Computed values

r²SCAN+rVV10 predicts that Cr₂Y₂S₅ [Pca2₁] has a formation energy per atom of -1.73 eV/atom.

DFT-r2SCAN gives CuGe2O5 [I4/mcm] an average volume per atom of 11.2 Å³/atom.

DFT-r2SCAN gives PdCoP [Pnma] a volumetric mass density of 8.95 g/cc, an energy above the convex hull of competing phases of 52 meV atom⁻¹, a cohesive energy of 4.57 eV/atom and a total density of states (TDOS) at E_F of 0.23 per eV per atom.

r²SCAN+rVV10 gives HfPdBi₂Se₆ [P-1] a net spin moment of 0.00 μ_B/atom.

r²SCAN+rVV10 gives RhAg₂SiSe₅ [I4/mmm] a maximum magnetic moment on an individual atom of 0.49 μ_B, a magnetisation μ_0M of 0.00 T, an absolute DOS spin polarization at E_F of 0.00 % and a ferromagnetic stabilization energy relative to the lowest competing magnetic order of -32 meV per magnetic atom.

DFT-r2SCAN predicts that SnCo₂BaN₂ [Pmmn] has a formation energy per atom of -0.09 eV/atom.

DFT-HSE06 predicts that RuLu₂O₅ [C2/m] has a computed energy gap of 1.99 eV.

DFT-HSE06 predicts that FeMn₃BaF₁₁ [R3c] has a computed E_g (direct) of 2.52 eV, a volumetric mass density of 4.00 g/cc and an energy above the convex hull of competing phases of 32 meV atom⁻¹.

DFT-r2SCAN gives Ir₅Ni [Pmmn] (remark: the magnetic order is undecided) a net spin moment of 0.00 μ_B/atom.

r²SCAN+rVV10 predicts that Zr4CoPd4Sn4 [P-43m] has a bulk modulus B_0 of 137 GPa.

r²SCAN+U+rVV10 gives SnCoF₄ [P-1] an average volume per atom of 14.2 Å³/atom.

r²SCAN+rVV10 gives GaSiSb [Pm] a volumetric mass density of 4.74 g/cc, an energy above the convex hull of competing phases of 42 meV atom⁻¹, a cohesive energy of 3.64 eV/atom and a total density of states (TDOS) at E_F of 0.02 per eV per atom.

DFT-r2SCAN gives GaNb4S8 [F-43m] a net spin moment of 0.00 μ_B/atom.

PET-MAD, harmonic, on a structure that the potential relaxed and DFT didn't gives Ti₂Zn₃N₄ [Cm] a wavenumber of the lowest-lying q = 0 optical phonon computed with an ML potential (negative for an unstable mode) of 14 1/cm, a highest Γ-point phonon frequency without LO-TO splitting (machine-learning potential) of 761 1/cm, a lowest cell-doubling zone-boundary phonon frequency (MLIP, imaginary modes shown as negative) of -15 1/cm, a frequency of the most unstable phonon mode with a machine-learned interatomic potential (negative, or 0 if all modes are stable) of -15 1/cm and a highest phonon wavenumber calculated with a machine-learning force field of 761 1/cm.

r²SCAN0 predicts that cesium metaphosphate [P2₁3] has a computed E_g (direct) of 7.80 eV, a volumetric mass density of 3.47 g/cc and an energy above the convex hull of competing phases of 31 meV atom⁻¹.

DFT-r2SCAN predicts that RuWHf [I4mm] has an average volume per atom of 16.6 Å³/atom.

r²SCAN+rVV10 predicts that InGeTe [R-3m] has a formation energy per atom of -0.25 eV/atom.

DFT-r2SCAN gives chalcopyrite cadmium silicon arsenide an electronic dielectric permittivity ε_el (r2SCAN meta-GGA) of 11.38. When it is measured, the electronic permittivity is 11.6 (in the basal plane).

DFT-r2SCAN gives Nb₂ThCaO₈ [C2] an average volume per atom of 13.0 Å³/atom.

DFT-r2SCAN gives GaSi [P-1] a net spin moment of 0.00 μ_B/atom.

DFT-r2SCAN predicts that the (101) face of Ir₂CoFe [I-4m2] has a surface energy γ of 2.40 J/m2.

r²SCAN+U predicts that Mg₄MnV₃P₄O₁₇HF₃ [P1] has a formation energy per atom of -2.70 eV/atom.

DFT-HSE06 gives Ca4VO5 [C2/m] a computed energy gap of 3.20 eV.

r²SCAN, by a search for non-collinear orders gives FeVO3 [C2/m] a net magnetisation with non-collinear spins allowed of 3.00 μB per formula unit.

DFT-r2SCAN gives PtCu₂Si [P4/nmm] a formation energy per atom of -0.23 eV/atom.

DFT-r2SCAN predicts that Co₁₅CrSc₈ [R-3m] (no spin) has a volumetric mass density of 6.84 g/cc, a cohesive energy of 4.55 eV/atom and a total density of states (TDOS) at E_F of 1.139 per eV per atom.

DFT-r2SCAN predicts that MgCaGe₂ [C2/m] has an average volume per atom of 22.4 Å³/atom.

r²SCAN+rVV10 predicts that GeIrF₈ [P2₁2₁2] has a computed E_g (direct) of 0.29 eV.

HSE06 with spin-orbit coupling gives Ba5Pb2Te4 [R-3m] a computed energy gap of 0.30 eV.

rev-vdW-DF2 gives Pd₃Si₂S₆ [R-3m] a net spin moment of 0.00 μ_B/atom.

DFT-r2SCAN predicts that RhCa₂Si [P2₁/m] has a volumetric mass density of 3.51 g/cc, an energy above the convex hull of competing phases of 121 meV atom⁻¹, a cohesive energy of 4.15 eV/atom and a total density of states (TDOS) at E_F of 0.31 per eV per atom.

DFT-r2SCAN predicts that BeCo₂Ti [P4/mmm] has a net spin moment of 0.00 μ_B/atom.